steedeite (NaMn2H2Si3BO11), (01-1) face, top layer O, then H (out of HO), O, H, O (out of HO) and SiO, from the bulk band edges | HSE06 | electron affinity (EA) 2.85 eV
BaCuV2O7 (Pnma), (100) face, top layer Ba, then 2 O, from the bulk band edges | r2SCAN | electron affinity (EA) 3.12 eV
BaSe (Pm-3m), (211) surface, ending in BaSe over BaSe, from the bulk band edges | r²SCAN+rVV10 | electron affinity (EA) 2.61 eV [experimental value: BaSe (cubic, Fm-3m): electron affinity 0.95 eV (298 K)]
NaAu(CN3S2)2·3H2O (P-1), (100) face, top layer HO (out of NSHO2), then 2 H (out of N2H2), 2 N (out of N2H2), NSO (out of NSHO2) and N, from the bulk band edges | HSE06 | electron affinity (EA) 3.25 eV
CaCr(PO4)2 (C2/m), (001) face, top layer half a plane of Ca, then O, from the bulk band edges | r2SCAN | electron affinity (EA) 4.55 eV
BaSrCu2O4 (Amm2), (100) surface, ending in BaCuO2 over SrCuO2, from the bulk band edges | r2SCAN | electron affinity (EA) 2.43 eV
CaSnTeO6 (P-31c), (10-12) surface, ending in 2 O over O, from the bulk band edges | HSE06 | electron affinity (EA) 4.18 eV
Sr3CaCu4O8 (Pmmm), (001) face, top layer CuO, then SrO, CuO, SrO, CuO and CaO, from the bulk band edges | HSE06 | electron affinity (EA) 4.17 eV
K4P2S6·4H2O (P21/c), (010) face, top layer K, then KS, from the bulk band edges | HSE06 | electron affinity (EA) 1.11 eV
δ-germanium disulfide (I41/acd), (112) face, top layer 0.5 S (out of 5 S), then Ge, 4.5 S (out of 5 S) and 3 S, from the bulk band edges | HSE06 | electron affinity (EA) 4.20 eV
β-vanadyl sulfate (Pnma), (011) face, top layer half a plane of O, then S, half a plane of O and 2 O, from the bulk band edges | r²SCAN+U | electron affinity (EA) 7.01 eV
CdInPSe (R3m), (11-20) face, top layer CdInPSe, then CdInPSe, from the bulk band edges | r²SCAN+rVV10 | electron affinity (EA) 4.69 eV
La3Bi5O12 (I-43m), (211) surface, ending in 2 La over Bi2O4, from the bulk band edges | HSE06 | electron affinity (EA) 1.97 eV
Ca3Mo2O7 (Cc), (100) surface, ending in O over Ca, from the bulk band edges | r²SCAN+U | electron affinity (EA) 1.60 eV
GdY15O24 (C2), (21-1) face, top layer 3 O, then 3 O, 3 O, 3 O and 6 Y, from the bulk band edges | r2SCAN | electron affinity (EA) 1.55 eV
Zn2Sn2As3P (C2), (110) face, top layer half a plane of As, then Zn, As and Sn, from the bulk band edges | HSE06 | electron affinity (EA) 3.73 eV